First-principles data

Formula; Space group; System; Functional; Remark; Isotropic hf interaction constant a of ⁶⁹Ga [MHz]; ⁶⁹Ga anisotropic hyperfine parameter b (A∥ = a + 2b) [MHz]
ZB gallium arsenide; -; complex of a gallium antisite on the arsenic site and arsenic-site sulfur (Ga_As–S_As), charge 0, spin 1/2, about C1 symmetry, nucleus: Ga with 1 Ga at 2.38 Å, 2 As at 2.47 to 2.49 Å and 1 S at 2.52 Å, 2.38 Å from the atom with the most spin; DD-PBE0 on HSE06 geometries; "sensitive to the k-mesh; the isotropic part lacks core polarization"; -42.2; 5.25
β-gallium oxide; -; gallium-site molybdenum (Mo_Ga), charge +1, spin 1, on the Ga site with 6 O at a mean 2.00 Å, about C1 symmetry, nucleus: Ga with 6 O at 1.92 to 2.08 Å, 3.09 Å from the atom with the most spin; DFT-HSE06; the isotropic part lacks core polarization; 74.4; 1.63
wurtzite GaN; P63mc; In on Ga's site next to Li on Ga's site, charge -1, spin 1/2, about Cs symmetry, nucleus: Ga with 4 N at 1.93 to 1.97 Å, 1.94 Å from the atom with the most spin; DD-PBE0 on HSE06 geometries; the isotropic part lacks core polarization; -86.3; -0.35
zinc blende gallium phosphide; -; complex of phosphorus-site oxygen and gallium-site silicon (O_P–Si_Ga), charge +1, spin 1/2, about Cs symmetry, nucleus: Ga with 3 P at 2.33 to 2.36 Å, with the most spin, mean of 2 alike; r²SCAN on HSE06 geometries; "this charge is never the stable one; the isotropic part lacks core polarization; in a test radical the isotropic part was over 25% off the all-electron value"; 605; 53.7
2H-aluminum nitride; -; complex of aluminum-site gallium and a nitrogen monovacancy (Ga_Al–V_N), charge +2, spin 1/2, about Cs symmetry, nucleus: Ga with 3 N at 1.89 to 1.90 Å, part of the defect and with the most spin; DFT-HSE06; the isotropic part lacks core polarization; 156; 40.1
4H-silicon carbide; -; complex of silicon-site gallium and carbon-site sulfur (Ga_Si–S_C), 4H polytype, charge 0, spin 1/2, on the hexagonal site of C and the hexagonal site of Si, about C1 symmetry, nucleus: Ga with 3 C at 1.94 to 1.95 Å and 1 S at 2.28 Å, part of the defect, 3.63 Å from the atom with the most spin; PBEsol on HSE06 geometries; "may not be the lowest state of this charge; the cell is far too small for this state; sensitive to the k-mesh; rough, as it's sensitive to the k-mesh; the isotropic part lacks core polarization"; 5.83; -0.08
α-alumina; -; complex of aluminum-site gallium and aluminum-site gallium (Ga_Al–Ga_Al), charge -1, spin 1/2, about C1 symmetry, nucleus: Ga with 4 O at 1.98 to 2.27 Å, part of the defect and with the most spin; DFT-HSE06; "this charge is never the stable one; the isotropic part lacks core polarization"; 9021; 3.76